Simulation summary

- Ge₇Si₃ (Imm2): DFT-PBE average electron effective mass 0.13 m_0
- Te₂MoO₉ (P3̄m1): DFT-PBEsol average electron effective mass 0.23 m_0
- Te₃SeO₁₂ (P1̄): DFT-PBE average electron effective mass 0.75 m_0
- Sn₅GeN₈ (Pm): DFT (LDA) (remark: doubtful: the gap is so narrow that the bands may be inverted) average electron effective mass 0.12 m_0
- ZrSnS₄ (P2/m): r²SCAN+D3(BJ) (remark: doubtful: the gap is so narrow that the bands may be inverted) average electron effective mass 0.42 m_0
- Mg₂Cd₂HgSe₅ (C2): DFT (r2SCAN) average electron effective mass 0.15 m_0
- La₃AgGeS₇ (P6₃): DFT (r2SCAN) average electron effective mass 1.01 m_0
- HfZrGe₂O₈ (P422): revTPSS (remark: doubtful) average electron effective mass 1.29 m_0
- TiSi3C4 (P3m1): r²SCAN+rVV10 average electron effective mass 0.91 m_0
- In₂Te₅ (I4/m): vdW-DF-C09 average electron effective mass 0.33 m_0
- WMoO6 (Pmc21), sheet, 2 layers: LAK average electron effective mass 0.53 m_0
- NbSbO₅ (Cmc2₁): DFT-PBEsol average electron effective mass 1.49 m_0
- Mg₄SeSTe₂ (Pm): DFT-PBEsol average electron effective mass 0.20 m_0
- SnPtS₂Se₂ (P2/m), nanosheet, thickness of 2 layers: PBE+D3(BJ) average electron effective mass 1.21 m_0
- 3R-MoS₂: rSCAN (remark: doubtful) average electron effective mass 0.67 m_0; vs expt.: MoS2 (P63/mmc): electron mass = 0.85 m_e (approximate, electron-doped surface layer, density of order 1e13 cm-2, ARPES)
- YSc₂AlN₄ (P2/m): mBJ average electron effective mass 0.36 m_0